Calculated properties

* Co2MgAsP (I4mm, tetragonal): AM05 (remark: doubtful: it includes the strain energy of another functional's geometry) formation energy -0.5 eV atom⁻¹
* Sn3Hf2S10 (C2/m, monoclinic): r²SCAN+D3(BJ) average nearest-neighbor distance at the 3-coordinate S site 2.560 Å
* tausonite (TiSrO3): r2SCAN absorption edge at α = 10 μm⁻¹ 3.065 eV, 589 nm refractive index 2.542, extinction coefficient at 589 nm 0.000, 193 nm refractive index 1.637; vs experimental value: refractive index 2.49 (average index)
* LiH4PCO3 (P21/c, monoclinic): r²SCAN+D3(BJ)-ATM theoretical bandgap 6.5 eV
* Ba2AgSbO6 (I4/m), -1.2% uniaxial strain along [001]: PBEsol V/N 14 Å³ per atom
* GaAu2PtSc4 (R-3m, rhombohedral): PET-OMat-S (machine-learned potential) G_Hill 33.53 GPa, VRH-averaged elastic modulus E 90.57 GPa, elastic stiffness constant C11 151.9 GPa, elastic stiffness constant C12 85.32 GPa, elastic stiffness constant C13 67.59 GPa, elastic stiffness constant C33 164.4 GPa
* CdCaBaP2 (Cmc21, orthorhombic), in the unit cell of BaCaZnP2: PBEsol hole effective mass (harmonic mean over directions) 0.306 mₑ
* PtRuTa2 (Cmmm, orthorhombic), uniaxially strained by -1.6% along [001]: PBEsol density of states within about 0.2 eV of the Fermi energy 0.645 states/eV per atom, strain energy 2.132 meV/atom, tension-positive uniaxial stress -1.480 GPa